First-principles data

DFT (r2SCAN) run on Sc3SnC (Pm-3m) finished: critical temperature Tc (Coulomb pseudopotential μ* = 0.10) = 0.00 K, critical temperature Tc (Coulomb pseudopotential μ* = 0.16) = 0.00 K
DFT (r2SCAN) run on Al2PdLi (Fm-3m, cubic) finished: one-dimensional rms displacement of Li atoms at 298 K = 0.106 Å, one-dimensional rms displacement of Pd atoms at 298 K = 0.078 Å, one-dimensional rms displacement of Al atoms at 298 K = 0.081 Å
DFT (r2SCAN) run on V2WO8 (Cm) finished: maximum longitudinal piezoelectric coefficient e33* = 1.94 C/m2, maximum longitudinal piezoelectric strain constant = 29.5 pC/N, largest shear piezoelectric modulus d = 62.7 pC/N, absolute value of the hydrostatic piezoelectric charge coefficient = 15.9 pC/N, longitudinal g_max = 310 mV m/N, square of the maximum thickness-mode electromechanical coupling factor = 22.6 %
HSE06 + SOC run on SnZnF4 (P-1, triclinic), free holes finished: S at carrier concentration 1e+18 cm⁻³ and T = 300 K = 619 uV/K, S at carrier concentration 1e+19 cm⁻³ and T = 300 K = 421 uV/K, S at carrier concentration 1e+20 cm⁻³ and T = 300 K = 226 uV/K, S at carrier concentration 1e+21 cm⁻³ and T = 300 K = 57 uV/K
DFT (r2SCAN) run on β-MoMgO4 (C2/m, monoclinic) finished: temperature derivative of the valence band maximum energy at room temperature without thermal expansion = 0.63 meV/K, fixed-lattice zero-point renormalisation of the valence band edge = 371 meV, VBM renormalization at room temperature without thermal expansion = 483 meV
HSE06 + SOC run on CdPbOCl2 (P21/c, monoclinic), conduction electrons finished: S at carrier concentration 1e+18 cm⁻³ and T = 900 K = -711 uV/K, S at carrier concentration 1e+19 cm⁻³ and T = 900 K = -513 uV/K, S at carrier concentration 1e+20 cm⁻³ and T = 900 K = -318 uV/K, S at carrier concentration 1e+21 cm⁻³ and T = 900 K = -135 uV/K
DFT (r2SCAN) run on Al2GeO5 (Cmcm, orthorhombic), T/K = 300 finished: cubic-to-harmonic force ratio in percent at classical thermal displacements = 11, percentage contribution of four-phonon processes to the scattering of heat-carrying phonons = 10, percentage of lattice thermal conductivity from wave-like tunnelling = 9
DFT (r2SCAN) run on PdCo2Te4 (Fd-3m, cubic) finished: critical temperature Tc (Coulomb pseudopotential μ* = 0.10) = 0.18 K, critical temperature Tc (Coulomb pseudopotential μ* = 0.16) = 0.00 K